BaSi4O9 (space group P-6c2) by r2SCAN meta-GGA -> static relative permittivity 7.9
Sr2Ti6O13 (space group C2/m) by r2SCAN+U and HSE06 -> static relative permittivity 39.7
Bi3InSe6 (space group R3m) by r2SCAN and r2SCAN+rVV10 -> static relative permittivity 50.2
antimony selenide (space group C2/m) by r2SCAN and r2SCAN+rVV10 -> static relative permittivity 75.7; vs expt.: Sb2Se3 (Pnma): static permittivity 110 (at 10 GHz, approximate)
CaTi2SnO6 (space group Amm2) by r2SCAN meta-GGA -> static relative permittivity 18.9
tritin tetroxide (space group P21/c) by r2SCAN and r2SCAN+rVV10 -> static relative permittivity 11.3
graftonite-type ferrous phosphate by r2SCAN+U and HSE06 -> static relative permittivity 10.5
CaMg3Si4O12 (space group C2) by r2SCAN meta-GGA -> static relative permittivity 7.3
Ba4NiSbO8 (space group Cmmm) by r2SCAN+U and HSE06 -> static relative permittivity 14.8
LaInS3 (space group Pnma) by r2SCAN meta-GGA -> static relative permittivity 24.1
Hf3SiO8 (space group I-42m) by r2SCAN meta-GGA -> static relative permittivity 19.8
SnGe2O4 (space group P42/mbc) by r2SCAN meta-GGA -> static relative permittivity 12.9
SbO(AsO4) (space group P212121) by r2SCAN meta-GGA -> static relative permittivity 7.4
wolframite indium tantalate by r2SCAN meta-GGA -> static relative permittivity 17.0
SrCa5Se6 (space group C2/m) by r2SCAN and r2SCAN+rVV10 -> static relative permittivity 10.8
Sr2Bi2O2Se3 (space group C2/m) by r2SCAN meta-GGA -> static relative permittivity 42.8